{"formula": "TiCuZn", "sg": "P6̄2m", "xc": "DFT-r2SCAN", "density of states at the Fermi level [per eV per atom]": 0.48}
{"formula": "BaLa2PdO5", "sg": "P4/mbm", "xc": "DFT-r2SCAN", "K/G": 2.37, "vl [km/s]": 5.21, "transverse speed of sound [km/s]": 2.71, "average acoustic velocity [km/s]": 3.03, "Debye temperature θD [K]": 361, "glass limit of κ_lat [W/m-K]": 0.95}